crystal  space group  case  theory  remark  γ_surf [J/m^2]
Y3PtGa3Sn2  P-62m  (10-10) surface, 18.8 Å film  optB88-vdW  doubtful: it includes the strain energy of another functional's geometry  0.78
Pb2FeBiO6  C2/m  (010) surface, 8.5 Å film  LDA  not the ground state; doubtful: it includes the strain energy of another functional's geometry  1.25
SrMg2O3 (strontium magnesium oxide)  Immm  (100)-oriented surface, 5.0 Å thick film  r²SCAN+D3(BJ)-ATM  -  1.81
NiSiP2  P3m1  (11-20)-oriented surface, 8.6 Å thick film  HSE03  doubtful: it includes the strain energy of another functional's geometry  0.89
Cu-In compound CuIn3  P2_1/m  (010)-oriented surface, 3.9 Å thick film  HSEsol  doubtful: it includes the strain energy of another functional's geometry  0.97
CsCl2 (cesium chloride)  I4/mmm  (100)-oriented surface, 9.4 Å thick film  HSE06  -  0.20
Co-Ni-Cu compound CoNiCu2  R3m  (11-20)-oriented surface, 6.2 Å thick film  LDA  doubtful: it includes the strain energy of another functional's geometry  2.98
Y-Sc-Rh compound Y5Sc4Rh4  I4/m  (101)-oriented surface, 7.8 Å thick film  HSE06  doubtful: it includes the strain energy of another functional's geometry  1.01
ScPd7Ge2 (scandium palladium germanide)  I4/mmm  (100)-oriented surface, 4.0 Å thick film  PBEsol  -  1.63
InGa3PSb3  P1  (010) surface, 10.7 Å film  PBEsol  -  0.47
InB2P2As  P3m1  (11-20) surface, 7.0 Å film  PBEsol  -  0.53
Pd8SbSe2  C2/m  (100)-oriented surface, 20.9 Å thick film  r2SCAN  -  0.59